HSE06 hybrid DFT run on orthorhombic CdSbAs (I2_12_12_1, #24) finished: computed band gap = 0.47 eV
r2SCAN+rVV10 run on tetragonal AcLaO2Te (I4mm, #107), (001) face (remark: may be polar) finished: surface energy = 1.68 J/m²
r2SCAN+rVV10 run on rhombohedral Ag3KRb2P2 (R-3m, #166) finished: volume = 27.5 Å³ per atom
r2SCAN meta-GGA run on ZnGe2F6 (P-3), (01-12) surface finished: surface energy = 0.08 J/m²
r2SCAN+rVV10 run on LiNiGa2 (Fm-3m) finished: volume = 12.3 Å³ per atom
r2SCAN+rVV10 run on orthorhombic NbCaO3 (Pnma, #62) finished: highest plasma frequency of any direction = 4.24 eV
r2SCAN meta-GGA run on orthorhombic CoErB2 (Pnma, #62) (remark: 4f moments left out) finished: net moment = 0.00 μB per atom
HSE06 hybrid DFT run on rhombohedral Al2GaP3 (R3m, #160) finished: computed band gap = 2.56 eV
DFT (PBEsol) run on orthorhombic Al6Zn2Sc3Ge (Pmmm, #47) finished: net moment = 0.00 μB per atom
r2SCAN meta-GGA run on half-Heusler BiNiSc, (100) face, no spin (remark: may be polar) finished: surface energy = 1.40 J/m²
r2SCAN meta-GGA run on tetragonal scandium niobate (I4_1md, #109) finished: energy of formation = -3.32 eV per atom
r2SCAN+U run on orthorhombic VNiAgO4 (Pnma, #62) finished: volume = 11.7 Å³ per atom
r2SCAN+U run on triclinic TaTi2Cu4BiO12 (P1, #1) finished: largest atomic moment = 0.74 μB, magnetisation = 0.00 T, lead of parallel spins over the best other order = -2 meV per magnetic atom
PBEsol, from the optical spectrum run on Mg3Zr4N7 (Cmmm), wavelength: 1064, thickness: 10 finished: plasma energy of the free electrons = 2.99 eV
r2SCAN meta-GGA run on cubic AlLiC (F-43m, #216) finished: computed band gap = 1.18 eV
Boltzmann equation in PET-MAD, on a structure that the potential relaxed and DFT didn't run on trigonal MgGeTeO6 (P312, #149), temperature: 300 finished: share of the lattice thermal conductivity that is tunnelling between modes at 300 K by the Boltzmann equation in a learned potential = 2.00 %, share of the heat-carrying phonons' scattering that is by four-phonon collisions at 300 K by the Boltzmann equation in a learned potential = 3.5 %, free path beyond which half of the heat is carried at 300 K by the Boltzmann equation in a learned potential = 48.6 nm, lattice thermal conductivity along a at 300 K by the Boltzmann equation in a learned potential = 15.02 W/(m K), lattice thermal conductivity along b at 300 K by the Boltzmann equation in a learned potential = 15.02 W/(m K), lattice thermal conductivity along c at 300 K by the Boltzmann equation in a learned potential = 6.82 W/(m K)
r2SCAN meta-GGA run on monoclinic Ti5Mg2N7 (C2/m, #12) finished: volume = 9.5 Å³ per atom
r2SCAN+rVV10 run on monoclinic CuLiK3SiAs3 (P2_1/m, #11) finished: volume = 25.1 Å³ per atom
r2SCAN meta-GGA run on triclinic erbium orthoborate (P-1, #2), (11-1) face finished: surface energy = 1.16 J/m²
r2SCAN meta-GGA run on BaLaScTaO6 (F-43m) finished: energy of formation = -3.41 eV per atom
r2SCAN meta-GGA run on ZnAlRhO4 (Imma) finished: density = 6.03 g/cm³, energy above competing phases = -6 meV/atom, cohesive energy = 5.15 eV/atom
r2SCAN+U with independent particles and r2SCAN+U's gap, at long wavelengths run on trigonal Mo2WO6 (P321, #150) finished: long-wave birefringence by independent particles = 0.061, long-wave refractive index by independent particles = 2.60
strained cells' levels (r2SCAN, without spin-orbit coupling) run on tetragonal SnBaGeSbAs (P4_2, #77), temperature: 300, bands: hse06, carriers: electrons, doping: 19 finished: electrons' deformation potential = 0.8 eV
r2SCAN meta-GGA run on hexagonal Ta5S8 (P6_3/mmc, #194) finished: bulk modulus = 104 GPa
isotropic Eliashberg theory in PBEsol run on cubic Bi4Ba3O12 (Im-3, #204) finished: superconducting temperature by isotropic Eliashberg theory = 1.8 K
r2SCAN+U run on Cu2CdO4 (P2/c) finished: net moment = 0.00 μB per atom
r2SCAN meta-GGA run on Sr(BrO3)2 (P21) finished: net moment = 0.00 μB per atom
r2SCAN meta-GGA run on monoclinic B3O2F5 (P2_1, #4), (10-3) face finished: surface energy = 0.11 J/m²
r2SCAN meta-GGA run on In2TeO6 (P42/mnm) finished: shear modulus = 79 GPa, Young's modulus = 208 GPa
r2SCAN meta-GGA run on NdNiSb2 (P4/nmm), (201) surface, no spin finished: work function = 4.36 eV
r2SCAN, harmonic run on tetragonal Ni3CuO4 (I4/mcm, #140) finished: lowest optical phonon at Γ (negative if imaginary) by r2SCAN = 157 cm⁻¹, highest phonon at Γ without the LO shift by r2SCAN = 541 cm⁻¹, lowest phonon among the waves that double the cell (negative if imaginary) by r2SCAN = 114 cm⁻¹, most imaginary phonon (negative, or 0 if there is none) by r2SCAN = 0 cm⁻¹, top of the phonon spectrum by r2SCAN = 547 cm⁻¹, mean phonon frequency by r2SCAN = 307 cm⁻¹
r2SCAN meta-GGA run on Sr3Ca2ZrIr (P4/nmm) finished: net moment = 0.09 μB per atom